First-principles data

We ran r²SCAN on GaCo₆Fe₅ (space group Immm, orthorhombic) and found that its density of states within about 0.4 eV of the Fermi level is 0.273 states/eV per atom, its spin polarisation near the Fermi level is 3.46 % and its largest spin moment on one atom is 3.101 μB.
When BaPbSrCaTe4 (space group P2/m) is calculated with GGA-PBEsol, the bulk modulus is 37 GPa.
When neutral hydrogen at an interstitial site (Hᵢ) in PbAgSeF (space group P4/nmm, tetragonal) (32-atom cell, from the pure elements) is calculated with r²SCAN, the defect formation energy is 1.94 eV.
When a (110)-oriented film of PdPt₃Hf₂ (about 7 Å thick, with Rh for the outermost Pd) is calculated with r²SCAN, the calculated band gap is 0.00 eV.
When RhLa₂CaS₆ (space group R3̄, rhombohedral) is calculated with TM (remark: doubtful: it includes the strain energy of another functional's geometry), the energy of formation is -1.58 eV/atom.
We ran r²SCAN+rVV10 on a nanosheet of Bi₂Pb₂S₅ (space group P3̄m1, trigonal) (2 layers) and found that its electron affinity is 5.21 eV.
We ran LDA on Sb substituting for S (next to 4 Zn) in Mg3Zn4S2Se5 (space group R3m) (1 in 6) and found that its net spin moment of the cell is 1 μB and its largest spin moment on one atom is 0.420 μB.
When the Ga₂PdSc₃ (101) surface (space group P4/mmm, tetragonal) (9.4 Å film) is calculated with HSE, the density of states within about 0.2 eV of the Fermi level is 0.486 states/eV per atom.
We ran HSE on Ga₂ZnCuLa (space group I4̄m2, tetragonal) and found that its density of states within about 0.4 eV of the Fermi level is 0.331 states/eV per atom.
We ran HSE on a neutral Rh vacancy (10-fold site) in La3Rh9B2Ge (space group P-3m1) (30-atom cell, from the pure elements) (remark: doubtful: it includes the strain energy of another functional's geometry) and found that its defect formation energy is 0.71 eV.
We ran GGA-PBEsol on the Sc₆Te₃SeS₂ (010) surface (space group C2/m, monoclinic) (17.4 Å film) and found that its density of states within about 0.2 eV of the Fermi level is 0.667 states/eV per atom.
We ran GGA-PBEsol on the Ga₂Ni₂Sr (100) surface (space group I4/mmm, tetragonal) (12.4 Å film) and found that its surface energy is 1.13 J/m2.
We ran HSE on the neutral carbon vacancy (VC) (site 3 of 5) in WTa₂Zr₂C₅ (space group Cm, monoclinic) (30-atom cell) and found that its density of states within about 0.4 eV of the Fermi level is 0.256 states/eV per atom.
We ran r²SCAN+D3(BJ) on substitutional nitrogen on the carbon site (NC) (site 3 of 4) in Ti₅ZrC₆ (space group P4/mmm, tetragonal) (1 in 24) and found that its density of states within about 0.4 eV of the Fermi level is 0.144 states/eV per atom.
When Sr4Ir3PtSi4 (space group I-42m) is calculated with GGA-PBEsol, the volume is 23.2 Å³/atom.
We ran BLYP on CoRh₂Ti (space group C2/m, monoclinic) and found that its density of states within about 0.4 eV of the Fermi level is 1.097 states/eV per atom and its largest spin moment on one atom is 0.001 μB.
When InGd₃O₆ (space group Cmc2₁, orthorhombic) is calculated with SCAN+rVV10, the largest spin moment on one atom is 6.834 μB.
We ran LDA (VWN) on LaPd4AlIn (space group I-4m2) and found that its density of states within about 0.4 eV of the Fermi level is 0.438 states/eV per atom.
When the BeGeSb₂ (110) surface (space group I4̄2d, tetragonal) (6.2 Å film) is calculated with r²SCAN+D3(BJ), the calculated band gap is 0.00 eV.
When a neutral S-on-Mo antisite in WTiMo2S8 (space group Imm2) (24-atom cell) is calculated with HSE06+D3(BJ), the density of states within about 0.4 eV of the Fermi level is 0.224 states/eV per atom.
We ran r²SCAN on the neutral scandium vacancy (VSc) in Zr₂HfScN₄ (space group P2/m, monoclinic) (32-atom cell) and found that its mean outward shift of the defect site's first shell of neighbours is 0.103 Å and its largest shift of a host atom is 0.120 Å.
When Zn₂SrK₂SeS₃ (space group Cm, monoclinic) is calculated with HSE, the mean distance from S to its nearest neighbour is 2.332 Å and the mean distance from Se to its nearest neighbour is 2.547 Å.
When substitutional sodium on the vanadium site (Na_V) (site 2 of 4) in V₄SrO₁₀ (space group P1̄, triclinic) (1 in 8) is calculated with SCAN+rVV10 (remark: doubtful: it includes the strain energy of another functional's geometry), the substitution energy is 5.89 eV.
When GaAl₂Ir₂La₂ (space group C2/m, monoclinic) is calculated with vdW-DF3-opt1, the density of states within about 0.4 eV of the Fermi level is 0.598 states/eV per atom.